r2SCAN+rVV10 predicts that a (101̄4)-oriented surface of CsNdTe₂ [No. 166] has a specific surface energy of 0.4 J m⁻². DFT (PBEsol) predicts that CaMgCu2Al2 [Cmmm] has a shear modulus G of 47 GPa and a tensile modulus of 116 GPa. r2SCAN meta-GGA predicts that CuTiSe₂ [No. 160] has an E_form of -0.9 eV/atom. r2SCAN+rVV10 predicts that MgHgS₂ [No. 122] has an atomic volume of 24 Å³/atom. r2SCAN meta-GGA predicts that Li₂GeOSe₂ [No. 36] has a theoretical Eg^dir of 2.70 eV. r2SCAN+rVV10 gives CsIn₂SbSe₂ [No. 115] an E_form of -0.8 eV/atom. r2SCAN meta-GGA predicts that CaWB₄ [No. 65] has a magnetization M of 0.0 μB per atom. HSE06 hybrid DFT gives germanium monosulfide [No. 63] a theoretical energy gap of 0.6 eV. When GeS (orthorhombic, Pnma) is measured, the band gap is 1.65 eV (direct).